zeta-Nb2O5, Li in an interstitial position (Li_i) / r²SCAN / QTAIM charge of the Li atom with the defect in the +1 charge state: 0.89 e
rutile SnO2, Li on the Sn site (Li_Sn) / r²SCAN / QTAIM charge of the Li atom with the defect in the -1 charge state: 0.91 e / QTAIM charge of the Li atom with the defect in the -2 charge state: 0.91 e / QTAIM charge of the Li atom with the defect in the -3 charge state: 0.91 e
cubic diamond (C), Li on a lattice site (Li_C) / r²SCAN / QTAIM charge of the Li atom with the defect in the +1 charge state: 0.81 e / QTAIM charge of the Li atom with the defect in the -2 charge state: 0.77 e / QTAIM charge of the Li atom with the defect in the -3 charge state: 0.77 e
ZrO2 (Pca21), interstitial Li / r²SCAN / QTAIM charge of the Li atom with the defect in the +1 charge state: 0.86 e
α-quartz GeO2, Li in an interstitial position (Li_i) / r²SCAN / QTAIM charge of the Li atom with the defect in the +1 charge state: 0.90 e
zircon (ZrSiO4), Li in an interstitial position (Li_i) / r²SCAN / QTAIM charge of the Li atom with the defect in the +1 charge state: 0.87 e
LiF(100), top Li atom (originally bonded to 5 F) carrying 1 H (the surface has 1 F fewer), 1.18 nm² cell / r²SCAN+rVV10 / Li Bader charge: 0.91 e / Δz of the Li atom (positive outward): 0.01 Å / shortest surface bond of the Li atom: 1.96 Å / number of bonds still linking the Li atom to the surface: 4
Cu2O (Pn-3m), Li on the Cu site (Li_Cu) / r²SCAN / QTAIM charge of the Li atom with the defect in the 0 charge state: 0.89 e
alpha-SnO (P4/nmm), Li on Sn's site / r²SCAN+rVV10 / QTAIM charge of the Li atom with the defect in the -1 charge state: 0.90 e
GeSi3 (P-4m2), Li on the Si site (Li_Si), ordered alloy, 2g site coordinated by 2 Si and 2 Ge, mean distance 2.38 Å / r²SCAN (remark: may be far off, from a poor partition) / QTAIM charge of the Li atom with the defect in the 0 charge state: 0.83 e / QTAIM charge of the Li atom with the defect in the -2 charge state: 0.81 e
anatase TiO2 (I41/amd), Li on Ti's site / r²SCAN (remark: this charge state isn't settled) / QTAIM charge of the Li atom with the defect in the +2 charge state: 0.90 e / QTAIM charge of the Li atom with the defect in the +1 charge state: 0.90 e / QTAIM charge of the Li atom with the defect in the 0 charge state: 0.89 e / QTAIM charge of the Li atom with the defect in the -3 charge state: 0.91 e
GaAs, Li in an interstitial position (Li_i) / r²SCAN / QTAIM charge of the Li atom with the defect in the +1 charge state: 0.87 e
3C-SiC (F-43m), Li on the Si site (Li_Si) / r²SCAN / QTAIM charge of the Li atom with the defect in the 0 charge state: 0.86 e / QTAIM charge of the Li atom with the defect in the -1 charge state: 0.85 e / QTAIM charge of the Li atom with the defect in the -2 charge state: 0.84 e